Crystal & Case & Theory & Remark & Thermochemical threshold E$_{th}$(0 K) [eV] \\
\hline
dissociative ionization of gaseous H$_{2}$SO$_{4}$ into HOSO$_{3}$ + H⁺ + 2 e⁻ by electron impact & parent molecule: sulfuric acid & B2GP-PLYP-D3(BJ)//ωB97X-D3(BJ) & not checked against measurements & 18.17 \\